compound & space group & system & functional & magnetic moment [μB per atom] \\
\hline
AlCrTaC (11-20) surface & P-6m2 & 4.5 Å thin film & PBEsol & 0.0 \\